We ran vdW-DF-cx on Ag$_{4}$Au$_{4}$Ca$_{2}$SrBa (space group C2/m, no. 12) (remark: doubtful: it includes the strain energy of another functional's geometry) and found that its energy of mixing ΔE$_{mix}$ (reference states: BaCaAu$_{2}$Ag$_{2}$ and SrCaAu$_{2}$Ag$_{2}$, both in space group P-3m1) is 2.773 meV per atom.